Calculated properties

* Sr2AlNbO6 (C2/m): PBEsol frequency of the lowest Γ-point optical mode (negative values denote imaginary frequencies) 12.31 cm^-1
* trigonal Pt₂AuTe₆ (P3̄1m): HISS+SOC theoretical Eg 0.00 eV
* trigonal Zn₃SiS₂F₆ (P3̄m1): r2SCAN+D3(BJ) volume 15.6 Å³/atom
* monoclinic MnNi₆ (C2/m): HISS theoretical Eg 0.00 eV